Crystal & Symmetry & Theory & Volume [Å³/atom] \\
\hline
Al$_{2}$GaP$_{3}$ & C2/m & PET-OMAD-S (machine-learned potential) & 16.1 \\
AgAuCu$_{12}$Ga$_{2}$ & Imm2 & PET-MAD-S 1.6 (machine-learned potential) & 12.6 \\
Ni$_{8}$SnAs$_{2}$ & P$\bar{1}$ & DFT-PBEsol & 12.0 \\
Ag$_{2}$Zn$_{2}$InGa & Pm & DFT-r2SCAN & 17.7 \\
TiHf8 & P6/mmm & r2SCAN+rVV10 & 21.2 \\
Ga4NPAs2 & I-42m & DFT-r2SCAN & 18.7 \\
Mg2ZnO3 & Cmc21 & MACE-MPA-0 (machine-learned potential) & 12.2 \\
CdHg$_{4}$SSe$_{4}$ & I$\bar{4}$m2 & DFT-r2SCAN & 28.7 \\